DFT results

Compound & Symmetry & System & Theory & Result \\
\hline
magnesium zinc oxide (Mg$_{3}$Zn$_{5}$O$_{8}$) & Pm & ordered Pm structure with 42% unlike-atom pairs & DFT-r2SCAN & calculated E$_{g}$ 2.1 eV \\
strontium indium germanide (SrInGe) & Pnma & uniaxially strained by +3% along [100] & DFT-r2SCAN & average DOS within approximately ±0.4 eV of the Fermi level 0.309 states/eV per atom \\
SnSi$_{5}$C$_{4}$Ge$_{2}$ & P3m1 & - & GFN1-xTB (tight binding) & average volume per atom 15 Å³/atom \\
cubic PbTiO$_{3}$ & Pm$\bar{3}$m & starting from the Pm-3m structure & DFT-HSE06 & calculated E$_{g}$ 2.7 eV \\